Crystal  Case  Theory  ¹⁴N isotropic hyperfine coupling constant [MHz]  Dipolar hyperfine coupling T of ¹⁴N (A∥ = A_iso + 2T) [MHz]  ¹⁴N NQCC [MHz]  Asymmetry of the EFG tensor  Atomic spin population (Voronoi partitioning) [electrons]  l = 0 projected spin population in the atom's PAW sphere [electrons]
w-aluminium nitride  nearest-neighbor Vac_N–Sc_Al pair, charge +2, spin 1/2, about Cs symmetry, nucleus: N with 4 Al at 1.84 to 1.92 Å, 3.65 Å from the atom with the most spin, mean of 2 alike  HSE06  7.01  2.08  0.48  0.27  0.039  0.003